First-principles data

With RPBE on r2SCAN+rVV10 geometries, we obtain for a capacitor at V = 0 (film: wurtzite Al0.67Sc0.33N (0001), both electrodes: TiN (111) with Ti termination) (8 cation planes thick, ordered alloy with zigzag chains of the rarer cation, rock-salt TiN strained to fit the film, abrupt single-domain model, with 1/3 N removed and 1/3 O added for each outermost cation at its top interface, polarized toward the top interface) (remark: not checked against measurements; the electrode is strained by up to 5.6%; includes any change in the interface's reconstruction) an energy change from the stoichiometric interface, relative to N2 and O2 at 0 K, uncorrected of -3.06 eV per N replaced.